Calculated properties

Formula & Functional & Remark & Activation energy for migration of the Ru–vacancy pair on Ir sites [eV] \\
\hline
migration of Ru atoms through the bulk iridium lattice & RPBE & the same calculation in r2SCAN missed its lab check; not relaxed in its magnetic state & 2.68 \\